DFT results

LDA predicts that anatase HfO2 [#141] (remark: doubtful: it includes the strain energy of another functional's geometry) has a total energy with respect to the Pca21 structure of 51.81 meV/atom.